## BaTiO3 in R-3
WC results
calculated direct gap E$_g$,dir: 3.601 eV
experiment: BaTiO3 (P4mm): smallest direct gap = 3.05 eV (298 K, optical absorption)